Simulation summary

Co3Cu2Be2Al2 (space group I4/mmm)
functional: DFT-PBEsol
spin polarisation of the current, negative for the minority spin: 0.0 %

Sc2BC2 (space group I4/mmm)
functional: DFT-r2SCAN
spin polarisation of the current, negative for the minority spin: 0.0 %
lowest plasma frequency of any direction: 2.94 eV
highest plasma frequency of any direction: 5.34 eV
resistivity times mean free path: 15.6 10⁻¹⁶ Ω m²
resistivity times mean free path, along the best axis: 10.5 10⁻¹⁶ Ω m²
resistivity times mean free path, along the worst axis: 20.6 10⁻¹⁶ Ω m²

Cs2Pd3Si3 (space group C2)
functional: r²SCAN+rVV10
spin polarisation of the current, negative for the minority spin: 0.0 %
root-mean-square Fermi velocity: 3.04 10⁵ m/s
lowest plasma frequency of any direction: 0.82 eV
resistivity times mean free path: 116.4 10⁻¹⁶ Ω m²
resistivity times mean free path, along the best axis: 63.4 10⁻¹⁶ Ω m²
resistivity times mean free path, along the worst axis: 204.4 10⁻¹⁶ Ω m²

Cs2Mo3Te3 (space group P-6m2)
functional: r²SCAN+rVV10
spin polarisation of the current, negative for the minority spin: 0.0 %
root-mean-square Fermi velocity: 4.06 10⁵ m/s
lowest plasma frequency of any direction: 0.43 eV
resistivity times mean free path: 60.8 10⁻¹⁶ Ω m²
resistivity times mean free path, along the best axis: 22.0 10⁻¹⁶ Ω m²
resistivity times mean free path, along the worst axis: 518.9 10⁻¹⁶ Ω m²